Within DFT (r2SCAN), Al3Ir2NiTiZr2 in #38 is found to have a single-crystal elastic constant C44 of 81.2 GPa, a single-crystal elastic constant C55 of 105 GPa and a single-crystal elastic constant C66 of 112 GPa.
Within DFT (r2SCAN), Sc5Mg24 in I-43m is found to have an electronic DOS at the Fermi energy of 0.60 per eV per atom.
Cl3I4Sc3Se in #156 was studied in r²SCAN+rVV10, where its ΔHf equals -1.9 eV/atom.
Within hybrid DFT (HSE06), CaPo2Sr in #166 is found to have a calculated Eg of 2.1 eV.
Within r²SCAN+rVV10, C13H11ClF2N2O3 in #2 is found to have an energy above hull (E_hull) of 314 meV/atom, an atomisation energy per atom of 4.94 eV/atom and a ρ of 1.66 g cm⁻³.
intermetallic Y3Mg3Pt2Cu in #189 was studied in DFT (r2SCAN), where its EFG Vzz (Cu) equals 0.72 ×10²¹ V/m², its Cu quadrupolar asymmetry parameter ηQ equals 0.00, its magnitude of the Cu quadrupole coupling constant equals 3.85 MHz and its highest-frequency Cu NQR line equals 1.92 MHz.
CaAuAl3 in I4mm was studied in DFT (r2SCAN), where its reflectance at a wavelength of 450 nm equals 58 %, its reflectance at a wavelength of 550 nm equals 59 %, its reflectance at a wavelength of 633 nm equals 59 % and its reflectance at a wavelength of 650 nm equals 58 %.
SrCa2LaAu4 in R-3m was studied in DFT (r2SCAN), where its average atomic basin volume of strontium from Bader analysis equals 18.8 Å^3, its average atomic basin volume of calcium from Bader analysis equals 14.4 Å^3, its average atomic basin volume of lanthanum from Bader analysis equals 22.0 Å^3 and its average atomic basin volume of gold from Bader analysis equals 33.5 Å^3.
intermetallic VPt9Al2 in #123 was studied in DFT (r2SCAN), where its average partial charge on vanadium by Bader partitioning equals 1.44 e, its average partial charge on platinum by Bader partitioning equals -0.64 e and its average partial charge on aluminum by Bader partitioning equals 2.15 e.
Within DFT (r2SCAN), the yttrium gold aluminum silicide YAu4Al8Si in #139 is found to have a ħω_p (intraband, unscreened) of 4.43 eV, a lowest principal unscreened plasma frequency of 3.59 eV, a first (lowest) plasmon energy of 15.72 eV, a solar absorptance of an opaque sample of 41 %, a light transmittance τv of a 10 nm layer of 32 % and a hyperbolic spectral bandwidth Δ(ħω) of 0.00 eV.
the manganese cobalt gallium carbide MnCo2GaC in #123 was studied in DFT (r2SCAN), where its perceptual lightness L* equals 74, its CIELAB a* equals -2, its b* (CIELAB color) equals 5 and its metric chroma C*ab equals 6.
Within DFT (r2SCAN), intermetallic Ti5Co4In in #123 is found to have an elastic shear modulus of 71.0 GPa, a Young's modulus E of 182 GPa, a Poisson coefficient of 0.28, a ρ of 6.75 g cm⁻³, a B of 137 GPa and a universal anisotropic index of 0.42.